Task: estimate the rVV10 result for CoPb2I6 (C2/m) (remark: without LO-TO splitting).
Answer: highest zone-center phonon 147 cm-1

Q: What does HSE06 give for Sc2AlIn (Fm-3m) (at the lattice parameters of Sc2ZnIn) (remark: without LO-TO splitting)?
A: The highest zone-center phonon is 251 cm-1.

Q: What does r2SCAN give for AlTaO4 (I41md) (remark: without LO-TO splitting)?
A: The highest zone-center phonon is 891 cm-1.

Task: estimate the r2SCAN result for Sr2SnPbSi (Pm) (-2.4% (010) biaxial strain) (remark: without LO-TO splitting).
Answer: highest zone-center phonon 299 cm-1

Task: estimate the PBEsol result for CsCu3Se2 (P-3m1) (remark: without LO-TO splitting).
Answer: highest zone-center phonon 342 cm-1

Task: estimate the vdW-DF-cx result for SrPb2SnO (P4/mmm) (at the lattice parameters of Ba2SrSnO) (remark: without LO-TO splitting).
Answer: highest zone-center phonon 209 cm-1

Q: What does r2SCAN give for AgSn4 (Ccce) (remark: without LO-TO splitting)?
A: The highest zone-center phonon is 136 cm-1.

Task: estimate the r2SCAN result for Hg5Zn2S7 (I-4m2) (remark: without LO-TO splitting).
Answer: highest zone-center phonon 290 cm-1

Task: estimate the r2SCAN result for Y2OH4 (R-3m) (remark: without LO-TO splitting).
Answer: highest zone-center phonon 1492 cm-1

Task: estimate the rVV10 result for In3AlTe6 (Cm) (remark: without LO-TO splitting).
Answer: highest zone-center phonon 348 cm-1

Task: estimate the PBEsol result for ScYN2 (Cmmm) (remark: without LO-TO splitting).
Answer: highest zone-center phonon 545 cm-1

Q: What does PBEsol give for ZrAu2 (I4/mmm) (remark: without LO-TO splitting)?
A: The highest zone-center phonon is 191 cm-1.

Task: estimate the HSE06 result for NiCu4Sn (F-43m) (remark: without LO-TO splitting).
Answer: highest zone-center phonon 344 cm-1

Q: What does PET-OMat-S (machine-learned potential) give for Hf2Mn3Ga (R-3m) (+1% (0001) biaxial strain) (remark: without LO-TO splitting)?
A: The highest zone-center phonon is 334 cm-1.

Q: What does SG4 give for Hg2Zn3S2Te3 (R3m) (+1% (10-10) biaxial strain) (remark: without LO-TO splitting)?
A: The highest zone-center phonon is 310 cm-1.

Task: estimate the r2SCAN result for Ti2V3Fe (R-3m) (remark: without LO-TO splitting).
Answer: highest zone-center phonon 395 cm-1

Q: What does PBEsol give for Na3Ba2CaP2Sb (Amm2) (remark: without LO-TO splitting)?
A: The highest zone-center phonon is 219 cm-1.

Q: What does MACE-MPA-0+D3(BJ) (machine-learned potential) give for As2Se3 (C2/m) (-0.5% [010] uniaxial strain) (remark: without LO-TO splitting)?
A: The highest zone-center phonon is 242 cm-1.

Q: What does PBEsol give for KNa2VO4 (I-42m) (at 2.5 GPa) (remark: without LO-TO splitting)?
A: The highest zone-center phonon is 828 cm-1.

Task: estimate the PBEsol result for Pt4AlGa3Ge4 (P-43m) (+1% [001] uniaxial strain) (remark: without LO-TO splitting).
Answer: highest zone-center phonon 276 cm-1

Task: estimate the PET-OMat-S+D3(BJ) (machine-learned potential) result for MgPtO3 (Cmcm) (remark: without LO-TO splitting).
Answer: highest zone-center phonon 688 cm-1

Task: estimate the HSE06 result for NiAu3In2 (P-3m1) (remark: without LO-TO splitting).
Answer: highest zone-center phonon 157 cm-1

Task: estimate the N12 result for LiNbOsPb (F-43m) (remark: without LO-TO splitting).
Answer: highest zone-center phonon 407 cm-1

Task: estimate the PBEsol result for WAl (P4/nmm) (remark: without LO-TO splitting).
Answer: highest zone-center phonon 368 cm-1